Calculated properties

PBEsol+SOC predicts that tetragonal NbW2Ir3 intermetallic in No. 123 has an electronic density of states near the Fermi level (within about 0.2 eV) of 0.639 states/eV per atom.

DFT-HSE06 gives monoclinic ordered Rb0.5K0.5O in No. 15 (+2.25% uniaxial strain along [001], other dimensions held) a calculated minimum direct band gap of 3.637 eV, a strain energy E_s of 1.500 meV per atom and a longitudinal stress in uniaxial tension (+) or compression (−) of 1.021 GPa.

HSE06+D3(BJ) predicts that ZrTiSe5S in Pm has a mixing energy relative to ZrTiS6 and ZrTiSe6 in the Pm structure of 10.03 meV per atom.

DFT-r2SCAN gives orthorhombic Ag3Al intermetallic in No. 25 a mean atomic volume of 16.7 Å³ per atom.

MACE-MPA-0 (machine-learned potential) predicts that monoclinic Ca3Ga2As4 (calcium gallium arsenide) in No. 15 has a shear modulus (VRH average) of 27.71 GPa, a Hill-averaged Young's modulus of 69.74 GPa, a VRH Poisson's ratio of 0.258, a longitudinal wave velocity of the polycrystalline aggregate of 4.528 km s⁻¹, a transverse acoustic velocity v_T in polycrystalline form of 2.585 km s⁻¹ and a Debye temperature from elastic constants of 292.9 K.

DFT-HSE06 predicts that tetragonal HfW3 intermetallic in No. 123 has a formation energy per atom of 0.17 eV atom⁻¹.

optB88-vdW predicts that monoclinic BaSr2NiO4 (barium strontium nickel oxide) in No. 15 has a calculated band gap of 0.52 eV.

DFT-PBEsol gives orthorhombic germanium ditelluride in No. 60 (+2.25% shear strain between [100] and [001]) a strain energy E_s of 0.966 meV per atom and a shear stress τ of 0.482 GPa.